Computed values

When wurtzite Ga0.75Sc0.25N doped with 2.08% Y on the cation sites (zero external stress, random alloy modelled by one Ga35Sc12YN48 SQS) is calculated with r²SCAN+rVV10, the average Bader charge per Ga atom is 1.65 e, the average Bader charge per Sc atom is 1.89 e, the average Bader charge per Y atom is 1.97 e and the average Bader charge per N atom is -1.71 e.

When layered hexagonal (held flat) Ga0.75Sc0.25N with compensating vacancies on 2.08% of the cation sites and compensating vacancies on 2.08% of the N sites (zero external stress, random alloy modelled by one Ga35Sc12N47 SQS) is calculated with r²SCAN+rVV10, the average Bader charge per Ga atom is 1.67 e, the average Bader charge per Sc atom is 1.89 e and the average Bader charge per N atom is -1.73 e.

When calcium and titanium co-doped GaN, hexagonal BN-like polymorph with planarity enforced, 12.5% and 12.5% of cation sites respectively (zero external stress, random alloy modelled by one Ga36Ca6Ti6N48 SQS) is calculated with r²SCAN+rVV10, the average Bader charge per Ga atom is 1.67 e, the average Bader charge per Ti atom is 2.06 e, the average Bader charge per Ca atom is 1.43 e and the average Bader charge per N atom is -1.69 e.

We ran r²SCAN+rVV10 on monoclinic (P21/c) ZrO2 with Ga on 6.25% of the cation sites and compensating vacancies on 1.56% of the O sites (clamped to the polar phase's (001) plane at +3% biaxial strain, in its own lowest orientation, one quasi-random Zr30Ga2O63 cell) and found that its average Bader charge per Ga atom is 1.99 e, its average Bader charge per Zr atom is 2.68 e and its average Bader charge per O atom is -1.34 e.

When wurtzite GaN with Mg on 16.7% of the cation sites and Si on 16.7% of the cation sites ((0001) film at +2% biaxial strain, one quasi-random Ga32Mg8Si8N48 cell) is calculated with r²SCAN+rVV10, the average Bader charge per Ga atom is 1.65 e, the average Bader charge per Mg atom is 1.70 e, the average Bader charge per Si atom is 3.12 e and the average Bader charge per N atom is -1.91 e.

We ran r²SCAN+rVV10 on layered hexagonal (held flat) GaN with B on 16.7% of the cation sites (clamped to the wurtzite phase's (0001) plane at +1% biaxial strain, one quasi-random Ga40B8N48 cell) and found that its average Bader charge per Ga atom is 1.68 e, its average Bader charge per B atom is 2.27 e and its average Bader charge per N atom is -1.78 e.

When wurtzite Ga0.75Sc0.25N doped with 4.17% Gd on the cation sites (zero external stress, random alloy modelled by one Ga34Sc12Gd2N48 SQS) is calculated with r²SCAN+rVV10, the average Bader charge per Ga atom is 1.64 e, the average Bader charge per Sc atom is 1.89 e, the average Bader charge per Gd atom is 1.89 e and the average Bader charge per N atom is -1.71 e.

When wurtzite GaN co-doped with Ca (16.7% of cation sites) and Si (16.7% of cation sites) ((0001) layer biaxially strained by +2%, one Ga32Ca8Si8N48 quasirandom cell, no configurational averaging) is calculated with r²SCAN+rVV10, the average Bader charge per Ga atom is 1.64 e, the average Bader charge per Ca atom is 1.46 e, the average Bader charge per Si atom is 3.11 e and the average Bader charge per N atom is -1.85 e.

When zinc blende GaN with Zn on 25% of the cation sites and Ti on 25% of the cation sites (stress-free, one quasi-random Ga24Zn12Ti12N48 cell) is calculated with r²SCAN+rVV10, the average Bader charge per Ga atom is 1.65 e, the average Bader charge per Ti atom is 2.02 e, the average Bader charge per Zn atom is 1.11 e and the average Bader charge per N atom is -1.61 e.

When layered hexagonal (held flat) GaN with Y on 8.33% of the cation sites (clamped to the wurtzite phase's (0001) plane at -2% biaxial strain, one quasi-random Ga44Y4N48 cell) is calculated with r²SCAN+rVV10, the average Bader charge per Ga atom is 1.65 e, the average Bader charge per Y atom is 2.03 e and the average Bader charge per N atom is -1.68 e.

When rock salt GaN with Zn on 25% of the cation sites and Zr on 25% of the cation sites (stress-free, one quasi-random Ga24Zn12Zr12N48 cell) is calculated with r²SCAN+rVV10, the average Bader charge per Ga atom is 1.70 e, the average Bader charge per Zr atom is 2.38 e, the average Bader charge per Zn atom is 1.16 e and the average Bader charge per N atom is -1.73 e.

When a rocksalt (RS) GaN supercell with 6.25 substitutional Mg atoms per 100 cation sites and 2.08 compensating vacancies per 100 N sites (zero external stress, random alloy modelled by one Ga45Mg3N47 SQS) is calculated with r²SCAN+rVV10, the average Bader charge per Ga atom is 1.74 e, the average Bader charge per Mg atom is 1.72 e and the average Bader charge per N atom is -1.78 e.

When wurtzite GaN doped with 4.17% B on the cation sites ((0001) layer biaxially strained by +2%, one Ga46B2N48 quasirandom cell, no configurational averaging) is calculated with r²SCAN+rVV10, the average Bader charge per Ga atom is 1.66 e, the average Bader charge per B atom is 2.18 e and the average Bader charge per N atom is -1.68 e.

When monoclinic (P21/c) Hf0.5Zr0.5O2 with Ga on 6.25% of cation sites and F on 3.12% of anion sites (zero external stress, random alloy modelled by one Hf15Zr15Ga2O62F2 SQS) is calculated with r²SCAN+rVV10, the average Bader charge per Ga atom is 2.03 e, the average Bader charge per Hf atom is 2.72 e, the average Bader charge per Zr atom is 2.69 e, the average Bader charge per O atom is -1.35 e and the average Bader charge per F atom is -0.80 e.

We ran r²SCAN+rVV10 on zinc blende GaN with B on 20.8% of the cation sites (stress-free, one quasi-random Ga38B10N48 cell) and found that its average Bader charge per Ga atom is 1.65 e, its average Bader charge per B atom is 2.20 e and its average Bader charge per N atom is -1.76 e.

When wurtzite GaN co-doped with Mg (8.33% of cation sites) and Ti (8.33% of cation sites) ((0001) layer biaxially strained by 0%, one Ga40Mg4Ti4N48 quasirandom cell, no configurational averaging) is calculated with r²SCAN+rVV10, the average Bader charge per Ga atom is 1.66 e, the average Bader charge per Mg atom is 1.70 e, the average Bader charge per Ti atom is 2.04 e and the average Bader charge per N atom is -1.70 e.

When layered hexagonal (held flat) Ga0.75Sc0.25N with O on 6.25% of anion sites and compensating vacancies on 2.08% of cation sites (zero external stress, random alloy modelled by one Ga35Sc12N45O3 SQS) is calculated with r²SCAN+rVV10, the average Bader charge per Ga atom is 1.69 e, the average Bader charge per Sc atom is 1.91 e, the average Bader charge per N atom is -1.73 e and the average Bader charge per O atom is -1.35 e.

We ran r²SCAN+rVV10 on tetragonal (P42/nmc) ZrO2 co-doped with Ga on 3.12% and Sc on 3.12% of the cation sites, with compensating vacancies on 1.56% of the O sites (zero external stress, random alloy modelled by one Zr30GaScO63 SQS) and found that its average Bader charge per Ga atom is 1.99 e, its average Bader charge per Zr atom is 2.69 e, its average Bader charge per Sc atom is 2.12 e and its average Bader charge per O atom is -1.35 e.

When wurtzite GaN doped with 8.33% Er on the cation sites (zero external stress, random alloy modelled by one Ga44Er4N48 SQS) is calculated with r²SCAN+rVV10, the average Bader charge per Ga atom is 1.65 e, the average Bader charge per Er atom is 1.93 e and the average Bader charge per N atom is -1.68 e.

We ran r²SCAN+rVV10 on In-doped layered hexagonal GaN (8.33% of cation sites, layers held flat) (zero external stress, random alloy modelled by one Ga44In4N48 SQS) and found that its average Bader charge per Ga atom is 1.70 e, its average Bader charge per In atom is 1.65 e and its average Bader charge per N atom is -1.70 e.

We ran r²SCAN+rVV10 on (Be, O)-codoped rock-salt GaN with 8.33% of the cations replaced by Be and 8.33% of the anions by O (zero external stress, random alloy modelled by one Ga44Be4N44O4 SQS) and found that its average Bader charge per Ga atom is 1.77 e, its average Bader charge per Be atom is 1.73 e, its average Bader charge per N atom is -1.81 e and its average Bader charge per O atom is -1.38 e.

We ran r²SCAN+rVV10 on Y-doped layered hexagonal GaN (16.7% of cation sites, layers held flat) (zero external stress, random alloy modelled by one Ga40Y8N48 SQS) and found that its average Bader charge per Ga atom is 1.66 e, its average Bader charge per Y atom is 2.00 e and its average Bader charge per N atom is -1.72 e.

We ran r²SCAN+rVV10 on layered hexagonal (held flat) GaN with La on 33.3% of the cation sites (stress-free, one quasi-random Ga32La16N48 cell) and found that its average Bader charge per Ga atom is 1.57 e, its average Bader charge per La atom is 1.86 e and its average Bader charge per N atom is -1.67 e.

When wurtzite GaN co-doped with Mg (8.33% of cation sites) and Ge (8.33% of cation sites) (zero external stress, random alloy modelled by one Ga40Mg4Ge4N48 SQS) is calculated with r²SCAN+rVV10, the average Bader charge per Ga atom is 1.66 e, the average Bader charge per Mg atom is 1.70 e, the average Bader charge per Ge atom is 2.06 e and the average Bader charge per N atom is -1.70 e.

We ran r²SCAN+rVV10 on rock salt GaN with Ca on 25% of the cation sites and Hf on 25% of the cation sites (stress-free, one quasi-random Ga24Ca12Hf12N48 cell) and found that its average Bader charge per Ga atom is 1.61 e, its average Bader charge per Hf atom is 2.41 e, its average Bader charge per Ca atom is 1.44 e and its average Bader charge per N atom is -1.77 e.

When wurtzite GaN doped with 8.33% Lu on the cation sites ((0001) layer biaxially strained by -3%, one Ga44Lu4N48 quasirandom cell, no configurational averaging) is calculated with r²SCAN+rVV10, the average Bader charge per Ga atom is 1.67 e, the average Bader charge per Lu atom is 1.93 e and the average Bader charge per N atom is -1.69 e.

We ran r²SCAN+rVV10 on rs-GaN with 18.8% Hf and 6.25% charge-compensating vacancies on the cation sites (zero external stress, random alloy modelled by one Ga36Hf9N48 SQS) and found that its average Bader charge per Ga atom is 1.71 e, its average Bader charge per Hf atom is 2.44 e and its average Bader charge per N atom is -1.74 e.

When Yb-doped layered hexagonal GaN (16.7% of cation sites, layers held flat) (zero external stress, random alloy modelled by one Ga40Yb8N48 SQS) is calculated with r²SCAN+rVV10, the average Bader charge per Ga atom is 1.67 e, the average Bader charge per Yb atom is 1.95 e and the average Bader charge per N atom is -1.72 e.

We ran r²SCAN+rVV10 on Er-doped layered hexagonal GaN (4.17% of cation sites, layers held flat) (zero external stress, random alloy modelled by one Ga46Er2N48 SQS) and found that its average Bader charge per Ga atom is 1.70 e, its average Bader charge per Er atom is 1.93 e and its average Bader charge per N atom is -1.71 e.

We ran r²SCAN+rVV10 on wurtzite GaN with Lu on 33.3% of the cation sites ((0001) film at -2% biaxial strain, one quasi-random Ga32Lu16N48 cell) and found that its average Bader charge per Ga atom is 1.63 e, its average Bader charge per Lu atom is 1.93 e and its average Bader charge per N atom is -1.73 e.

When the antipolar Pbca phase of Hf0.5Zr0.5O2 with Ga substituted on 6.25% of the cation sites and 1.56% of the O sites vacant for charge compensation (Hf15Zr15Ga2O63 SQS supercell, one configuration, matched to the polar phase's (111) plane at 0% biaxial strain, own lowest-energy orientation) is calculated with r²SCAN+rVV10, the average Bader charge per Ga atom is 2.00 e, the average Bader charge per Hf atom is 2.73 e, the average Bader charge per Zr atom is 2.68 e and the average Bader charge per O atom is -1.35 e.

When wurtzite GaN doped with 8.33% B on the cation sites ((0001) layer biaxially strained by +1%, one Ga44B4N48 quasirandom cell, no configurational averaging) is calculated with r²SCAN+rVV10, the average Bader charge per Ga atom is 1.66 e, the average Bader charge per B atom is 2.19 e and the average Bader charge per N atom is -1.70 e.